First-principles data

1. LiGdSn2 in Cmcm: r²SCAN ρ 7.04 g/cm^3, E$_{hull}$ (compound itself excluded from the hull) 74 meV per atom, cohesive energy 3.54 eV/atom, total density of states (TDOS) at E$_F$ 0.31 per eV per atom
2. orthorhombic Sc$_3$NS$_3$ in No. 62: r²SCAN r2SCAN phonon thermal conductivity in the a direction at 300 K from Boltzmann transport theory 2.10 W/(m·K), BTE-calculated b-direction phonon thermal conductivity κ$_{ph}$ at 300 K in r2SCAN 5.91 W/(m·K), κ$_L$,c(300 K) from DFT (r2SCAN) + phonon BTE 2.24 W/(m·K), Λ at κ$_{cum}$/κ$_L$ = 0.5 (r2SCAN phonon BTE, 300 K) 11.9 nm, r2SCAN-BTE orientationally averaged lattice thermal conductivity at 300 K in the isotopically pure limit 3.43 W/(m·K), four-phonon contribution to the total scattering rate of heat-carrying phonons at 300 K (BTE, r2SCAN) 6.6 %
3. weberite Ca$_2$Sb$_2$O$_7$: r²SCAN ion-clamped dielectric constant (r²SCAN) 3.66
4. orthorhombic MgSn$_2$O$_5$ in No. 63: r2SCAN+rVV10 K$_0$ 156 GPa
5. orthorhombic CoOs in No. 51: r²SCAN ρ 16.86 g/cm^3, E$_{hull}$ (compound itself excluded from the hull) 190 meV per atom, cohesive energy 6.23 eV/atom, total density of states (TDOS) at E$_F$ 0.76 per eV per atom
6. tetragonal Sc$_2$TiN$_3$ in No. 139: isotropic Eliashberg theory in r2SCAN r2SCAN superconducting transition temperature from isotropic Eliashberg theory including any spin-orbit correction 1.3 K
7. orthorhombic Ca$_4$GaSi$_3$ in No. 25: r²SCAN rms group velocity of electrons at the Fermi energy 5.16 10⁵ m/s, ħω_p,a 2.58 eV, plasma frequency along the b axis 3.34 eV, ω$_p$ (E ∥ c) 0.60 eV
8. Pd8In2Sb in P4/mmm, (100) surface: r²SCAN γ$_{surf}$ 1.37 J m⁻²